Simulation summary

Task: estimate the r2SCAN+rVV10 result for one CH4 molecule in amorphous Si46N32C26H28 (SiCN:H, [H] = 21 at.%) (lowest-energy interstitial site of one cell, centre 1.74 Å from the nearest pristine host atom, shortest nonbonded contact H···H 2.13 Å, static configuration) (remark: the glass is a bond-switching model; bonds of the glass change; for the intact gas, which may also react with the glass; counted from a lower form of the glass).
Answer: 13th highest harmonic eigenfrequency of the guest with the glass immobilised 150 cm^-1, 14th highest harmonic eigenfrequency of the guest with the glass immobilised 110 cm^-1 and 15th highest harmonic eigenfrequency of the guest with the glass immobilised 90 cm^-1

Q: What does HSE06 give for O vacancy with added F near the amorphous HfO2/amorphous InGaZn4O7 interface (at a depth of 0.1 Å in amorphous InGaZn4O7 from interface 2) (remark: one site in one model; shallow levels aren't counted)?
A: The equilibrium charge state over the entire bandgap of amorphous InGaZn4O7 is 1 e.

Q: What does r2SCAN+rVV10 give for initially bare cubic TaN(100), after replacing 1.3 N per nm² by O (0.77 nm² slab cell) (remark: a rebuilt layer, which a real surface needn't reach; r2SCAN+rVV10's magnetism here may be an artefact; the starting surface has a lower form)?
A: The Q_Bader (mean) of added O bound to 1 Ta is -0.99 e and the average O–Ta distance for added O with 1 bonded Ta neighbours is 1.722 Å.

Q: What does B2GP-PLYP-D3(BJ)//ωB97X-D3(BJ) give for the loss of Cl⁻ from C2HCl3 on gas-phase electron attachment to leave neutral CHClCCl (parent molecule: trichloroethylene) (remark: not checked against measurements)?
A: The thermochemical threshold E_th(0 K) is 0.25 eV.